Computed values

We ran r2SCAN on Zn3Al2S5Se in R3 (-1% biaxial strain in the (0001) plane) and found that its lattice constant a is 6.571 angstrom, its unit cell dimension c is 18.47 angstrom, its crystal density is 3.530 g/cm^3, its mean nearest-neighbour distance is 2.295 angstrom, its smallest first-neighbour distance of sulfur is 2.260 angstrom and its first-shell S bond distance (max.) is 2.380 angstrom.
We ran r2SCAN on La3Te2S in P-3m1 (at 4 GPa) and found that its lattice constant a is 4.320 angstrom, its unit cell dimension c is 10.95 angstrom, its crystal density is 6.608 g/cm^3, its mean nearest-neighbour distance is 3.046 angstrom, its smallest first-neighbour distance of tellurium is 3.172 angstrom and its first-shell Te bond distance (max.) is 3.193 angstrom.
When In2GaBAs4 in Pmm2 is calculated with HSE06, the lattice constant a is 3.960 angstrom, the cell parameter along the b axis is 7.949 angstrom, the unit cell dimension c is 5.807 angstrom, the crystal density is 5.540 g/cm^3, the mean nearest-neighbour distance is 2.331 angstrom and the average nearest-neighbor distance around In (CN = 4) is 2.597 angstrom.
When CaC2 in P42/mnm is calculated with r2SCAN, the lattice constant a is 4.401 angstrom, the unit cell dimension c is 5.329 angstrom, the crystal density is 2.062 g/cm^3, the mean nearest-neighbour distance is 1.661 angstrom and the average nearest-neighbor distance around Ca (CN = 2) is 2.488 angstrom. Experiment gives CaC2 (tetragonal, I4/mmm) a density of 2.22 g/cm³ (298 K).
We ran HSE06+D3 on BiSeBr in P63mc (+1.5% biaxial strain in the (0001) plane) and found that its lattice constant a is 4.196 angstrom, its unit cell dimension c is 12.94 angstrom, its crystal density is 6.194 g/cm^3, its mean nearest-neighbour distance is 2.916 angstrom, its smallest first-neighbour distance of bismuth is 2.843 angstrom and its first-shell Bi bond distance (max.) is 3.063 angstrom. Experimentally, unstrained BiSeBr (Pnma) has a density of 6.94 g/cm³ (298 K, X-ray).
When SrNiCuSi in P63mc is calculated with r2SCAN, the lattice constant a is 4.063 angstrom, the unit cell dimension c is 10.56 angstrom, the crystal density is 5.235 g/cm^3 and the mean nearest-neighbour distance is 2.524 angstrom.
When Zr2VAl3 in R-3m (+2.4% uniaxial strain along [0001]) is calculated with r2SCAN, the lattice constant a is 5.284 angstrom, the unit cell dimension c is 13.37 angstrom, the crystal density is 4.842 g/cm^3, the mean nearest-neighbour distance is 2.803 angstrom, the smallest first-neighbour distance of vanadium is 2.701 angstrom and the first-shell V bond distance (max.) is 2.701 angstrom.
When La3YS6 in P3m1 (-0.5% biaxial strain in the (11-20) plane) is calculated with r2SCAN, the lattice constant a is 4.575 angstrom, the unit cell dimension c is 14.24 angstrom, the crystal density is 4.466 g/cm^3, the mean nearest-neighbour distance is 2.830 angstrom, the smallest first-neighbour distance of sulfur is 2.717 angstrom and the first-shell S bond distance (max.) is 3.701 angstrom.
We ran r2SCAN on MgZrN2 in R-3m (-1% biaxial strain in the (0001) plane) and found that its lattice constant a is 3.180 angstrom, its unit cell dimension c is 15.42 angstrom, its crystal density is 5.293 g/cm^3, its mean nearest-neighbour distance is 2.227 angstrom, its smallest first-neighbour distance of magnesium is 2.271 angstrom and its first-shell Mg bond distance (max.) is 2.271 angstrom.
We ran r2SCAN on La3RhZn2 in P4/mmm and found that its lattice constant a is 3.693 angstrom, its unit cell dimension c is 11.13 angstrom, its crystal density is 7.119 g/cm^3, its mean nearest-neighbour distance is 3.160 angstrom and its average nearest-neighbor distance around La (CN = 8) is 3.204 angstrom.
We ran r2SCAN on MgSc2GeO6 in P-3m1 (-1.6% biaxial strain in the (0001) plane) and found that its lattice constant a is 3.159 angstrom, its unit cell dimension c is 13.76 angstrom, its crystal density is 3.950 g/cm^3, its mean nearest-neighbour distance is 1.961 angstrom, its smallest first-neighbour distance of oxygen is 1.888 angstrom and its first-shell O bond distance (max.) is 2.013 angstrom.
When MgRhZn in Amm2 (+2% biaxial strain in the (100) plane) is calculated with r2SCAN, the lattice constant a is 4.208 angstrom, the cell parameter along the b axis is 3.156 angstrom, the unit cell dimension c is 13.51 angstrom, the crystal density is 7.127 g/cm^3, the mean nearest-neighbour distance is 2.669 angstrom and the smallest first-neighbour distance of zinc is 2.655 angstrom.